DFT results

Compound, Symmetry, Case, Theory, Mean outward NN displacement Δr around the defect [Å], Largest displacement magnitude among host-lattice atoms [Å]
GaAlN2, "Cm, #8", "neutral gallium monovacancy (V_Ga) (site 1 of 3), 24-atom cell", DFT (PBEsol), 0.172, 0.209